substitutional N on an O site with added F near the amorphous SiO2/amorphous InGaZnO4 interface, in the amorphous InGaZnO4, 3.0 Å away from interface 1 by HSE06 (remark: one site in one model; a metastable level; the glass itself may hold the carrier; includes a wider rearrangement of the stack; its depth differs with its charge; this method missed its lab check) → transition level above valence band of amorphous InGaZnO4 (+1/0) 2.45 eV
the gas-phase protolysis YCl3 + CH3OH → Y(CH3O)Cl2 + HCl by ωB97X-D3(BJ) → reaction entropy at 298 K and 1 bar -0.2 J/(mol K), zero-point contribution to the reaction enthalpy -11.4 kJ/mol
surface reaction CH3C(O)2CHC(CH3)O(ads) + O(ads) → CH3C(O)2CHC(CH2)O(ads) + OH(ads) on Ir(100) by optB88-vdW//rev-vdW-DF2 (remark: the same calculation in rev-vdW-DF2 missed its lab check) → activation barrier from the separately adsorbed reactants 0.87 eV
hydroxylated hexagonal La2O3(0001), with 10.0 OH per nm², surface O atom (bonded to H and 3 La; 0.3 Å below the adsorbate-free surface's top heavy atom; one of 2 alike) beside reacted SiCl4 (split into Cl3Si (on O) and Cl (on La)), coverage 0.83 per nm² by HSE06 ΔSCF on r2SCAN+rVV10 geometries (remark: its lab check passed, but had no case like this; one of several forms of this termination; the surface is metastable, as it has a lower form; the substrate's O line converged slowly; other products may be lower; a little less sure, as it converged slowly) → core-level O 1s binding-energy shift (relative to the substrate's own line) 2.12 eV
adlayer of atomic Al on Al-terminated D023-ZrAl3(110), in-plane cell area 1.47 nm² by rev-vdW-DF2 (remark: lies above a mixture of thinner and denser layers in rev-vdW-DF2) → mean Bader charge per adsorbate (10.2 per nm²) 0.09 e, work function (12.2 per nm²) 4.38 eV, mean Bader charge per adsorbate (12.2 per nm²) 0.05 e, work function (14.3 per nm²) 4.33 eV, mean Bader charge per adsorbate (14.3 per nm²) 0.03 e
SiF2(ads) on bare monoclinic-phase ZrO2(-111), intact molecule, surface coverage 0.75 nm^-2 by HSE06-D3//r2SCAN+rVV10 (remark: not checked against measurements; electrons probably enter the slab's conduction band, so it's sensitive to the cell and method; a bond of the surface opens) → adsorption energy (negative if bound) -1.64 eV
ZrSiO4 (I41/amd), Al on Si's site, charge 0, spin 1/2, about Cs symmetry, nucleus: Al with 4 O at 1.70 to 1.82 Å, part of the defect, 1.82 Å from the atom with the most spin by HSE06 (remark: a lower, rearranged state exists; the isotropic part lacks core polarization) → principal ²⁷Al hyperfine value (smallest in size) -18.9 MHz, principal ²⁷Al hyperfine value (middle in size) -22.8 MHz, principal ²⁷Al hyperfine value (largest in size) -23.6 MHz
amorphous In-Zn-O with In:Zn = 1:3, Zn atom (bonded to 5 O; 3.64 Å from the defect) at interstitial H (charge -1; as H on metal; nearest metals Zn at 1.6 Å, Zn at 1.7 Å, Zn at 2.7 Å, In at 2.9 Å and Zn at 3.2 Å) by r2SCAN (remark: not checked against measurements; a learned potential made the glass; usually not the lowest form at this charge; includes a lasting rearrangement of the glass; without the cell's charged background, about 0.2 eV higher per unit of positive charge; with the core hole its sign may differ) → initial-state Zn 1s binding-energy shift (relative to its element's mean in the defect-free film) 0.07 eV, initial-state Zn 1s binding-energy shift (relative to the same atom without the defect) 0.03 eV
bulk solid phase of Sc2O3 (Ia-3), etch reaction 1/2 Sc2O3(s) + 3 H(Me2amd)(g) → Sc(Me2amd)3(g) + 1.5 H2O(g) (Me2amd = N,N'-dimethylacetamidinate) by HSE06-D3(BJ)//r2SCAN+rVV10 (remark: only r2SCAN+rVV10 has a lab check's verdict) → overall reaction energy per atom removed 2.26 eV
gaseous Rh(MeCp)(CO), name: carbonyl(methylcyclopentadienyl)rhodium by G0W0@ωB97X-D3(BJ)//ωB97X-D3(BJ) (remark: not checked against measurements; a ground state's spin is unsure) → binding energy of occupied level 1 (counted from the highest, with levels of like energy grouped) 6.7 eV, binding energy of occupied level 2 (counted from the highest, with levels of like energy grouped) 7.8 eV, binding energy of occupied level 3 (counted from the highest, with levels of like energy grouped) 8.5 eV, binding energy of occupied level 4 (counted from the highest, with levels of like energy grouped) 9.2 eV, binding energy of occupied level 5 (counted from the highest, with levels of like energy grouped) 9.7 eV, binding energy of occupied level 6 (counted from the highest, with levels of like energy grouped) 10.1 eV
Ge (Fd-3m) doped with 1.56 at.% substitutional V (6.8×10²⁰ cm⁻³), neutral dopants in a periodic supercell, undoped r2SCAN lattice parameters, without SOC, CBM taken at L by r2SCAN (remark: not checked against measurements) → mean energy of the lowest minority-spin V d level in the conduction band (above the valence band edge) 1.78 eV, bottom of the lowest minority-spin V d level in the conduction band (above the valence band edge) 1.33 eV, top of the lowest minority-spin V d level in the conduction band (above the valence band edge) 2.39 eV, filling of the lowest minority-spin V d level in the conduction band 0.0 %, share on V of the lowest minority-spin V d level in the conduction band 29 %
otherwise H-passivated 4H-SiC(0001) surface with bilayer-high steps, reaction SiF4(g) → SiF3* + F* (dissociative adsorption; SiF3 goes to the C atom and F to the Si atom) at an atom of a step's edge and the lower terrace's nearest (bare C and bare Si), A = 2.62 nm² per surface cell by RPBE//r2SCAN+rVV10 (remark: not checked against measurements) → adsorption energy before reaction (negative if bound) 0.13 eV, reaction energy (from the separated reactants to the product) -2.19 eV
the aqueous cleavage of the Si-Br bond of Si(SiH3)3-Br (a cluster model of silicon after a halogen's etch) by water, 2 further explicit waters, in pure water, associative path by ωB97M-V/C-PCM//B3LYP-D4 (remark: this method missed its lab check; no saddle was found, so a constrained structure stands in for it) → Gibbs energy of the first transition state relative to the separated reactants (Si-O forms, 25 °C) 30.3 kJ/mol
(10-10) slab in vacuum with 6 cation layers cleaved from bulk wurtzite ZnO (space group P6_3mc), 2×1, no adsorbates, 1 In_Zn + 1 N_O / 34 Å², dopants in cation layer 2 counted from the surface by LDA on r2SCAN+rVV10 geometries (remark: not checked against measurements) → solution energy (taking up bixbyite In2O3 and NH3 and giving off wurtzite ZnO and H2O) 1.858 eV per In, change on doping in the vacuum-level step (face near the dopants minus far face) -0.01 eV
SiH2I2 adsorbed on the (110) facet of Mo5Si3 with Si as the terminating layer by rev-vdW-DF2 (remark: some starts fell apart, so it may be short-lived) → shortest bond from adsorbate I to surface Mo 2.83 Å, shortest bond from adsorbate Si to surface Si 2.42 Å, I-Si bond length within the adsorbate 2.76 Å, Si-H bond length within the adsorbate 1.50 Å
single Si adatom on uncoated ZrN(100) by r2SCAN+rVV10 (remark: the program warned about an electronic state) → distance to the nearest N atom (at the easiest hop's saddle) 2.60 Å, height above the clean surface's outermost atom (at the easiest hop's saddle) 1.95 Å, Bader charge (at the easiest hop's saddle) -0.44 e, magnitude of its Hirshfeld spin moment (at the easiest hop's saddle) 0.00 μB
α-Al2O3 (R-3c), C on Al's site next to Zr on Al's site, charge +1, spin 1/2, about C3 symmetry, nucleus: Al with 6 O at 1.77 to 2.21 Å, 3.0 Å from the atom with the most spin, mean of 3 alike by PBEsol on HSE06 geometries (remark: this charge is never the stable one; the isotropic part lacks core polarization) → isotropic ²⁷Al hyperfine coupling a 8.50 MHz, axial ²⁷Al hyperfine coupling b (A∥ = a + 2b) 1.22 MHz
oxidation of SiH3-H at its Si-H bond by H2O2 with F⁻ ions in aqueous solution, 3 additional explicit waters, 1 M preassociated etchant, alternative (not the lowest) path, multistep oxidation by r2SCAN-D4/SMD//B3LYP-D4 (remark: this method missed its lab check) → Gibbs energy barrier at 25 °C (largest rise from the reactants or any minimum reached first) 82.2 kJ/mol
hydroxylated α-cristobalite SiO2(101) with 4.9 single silanols per nm², reaction O-TaCl4* + AlEt3 → O-TaEtCl3* + AlEt2Cl (ligand swap with a co-reactant; following O-H* + TaCl5 → O-TaCl4* + HCl; the grafted Ta is bonded to one O and one OH of the surface), A = 1.63 nm² per surface cell by r2SCAN+rVV10 (remark: not checked against measurements; a lower path may exist) → activation barrier (from the adsorbed state) 0.42 eV, transition-state energy (relative to the separated reactants) -0.92 eV, reverse barrier (from the adsorbed products) 0.84 eV, overall barrier (largest rise from any state to a later one, desorption included) 1.46 eV
gas-phase reactant complex of SnCl2 + CH3C(O)OH -> Sn(CH3C(O)O)Cl + HCl (protolysis), spin-zero state by r2SCAN-D4//ωB97X-D3(BJ) (remark: not checked against measurements) → enthalpy at 298 K relative to the separated reactants -94.1 kJ/mol
intermediate of the gas-phase ligand exchange MoF5 + Al(N(CH3)2)3 → Mo(N(CH3)2)F4 + Al(N(CH3)2)2F, doublet, both the original and the newly formed bonds present by ωB97X-D3(BJ) → Mo-F distance (bond that the reaction breaks) 2.09 Å, Mo-F Mayer bond order (bond that the reaction breaks) 0.39, Al-N distance (bond that the reaction breaks) 1.99 Å, Al-N Mayer bond order (bond that the reaction breaks) 0.52, Mo-N distance (bond that the reaction forms) 2.09 Å, Mo-N Mayer bond order (bond that the reaction forms) 0.76
aqueous reaction Si(OH)2(OSiH3)(CH2CH2CH2NH2) + H3PO4 → Si(OH)2(OP(O)(OH)2)(CH2CH2CH2NH2) + SiH3(OH), undissociated solutes at 1 mol L⁻¹ in pure water, no explicit solvent molecules by PBE0-D3(BJ)/SMD//B3LYP-D4 (remark: checked against only a few measurements) → Gibbs energy of reaction at 25 °C -45.8 kJ/mol
(110) surface of tungsten with a 2×1 superstructure of oxygen in threefold hollows at half-monolayer coverage, Zn atom (in C2H5Zn; bonded to C, and to 3 W of the surface) of the adsorbed product of the step ZnEt2 → ZnEt* + Et*, 0.88 nm⁻² coverage by RPBE ΔSCF on r2SCAN+rVV10 geometries (remark: its lab check passed, but had no case like this; its calibration, in a metal, may not carry over; the product may have lower forms) → core-level Zn 2p3/2 binding energy (from the Fermi level, calibrated to one measured line) 1021.38 eV
a shorted capacitor of wurtzite Al0.67Sc0.33N (0001) on Pt(111) and under Zr-ended ZrN(111), 8 cation planes thick, ordered alloy with zigzag chains of the rarer cation, fcc Pt and rock-salt ZrN strained to fit the film, abrupt single-domain model, polarized away from the top interface, at the interface that the polarization points away from by r2SCAN+rVV10 (remark: not checked against measurements) → distance from the film's outermost cations to the electrode's first plane 2.68 Å, buckling of the electrode's first plane 0.06 Å, Bader charge of the nearer half of the electrode 4.91 e/nm², mean Bader charge of the film's outermost N -2.15 e, greatest height of the film's N beyond its outermost cations 0.60 Å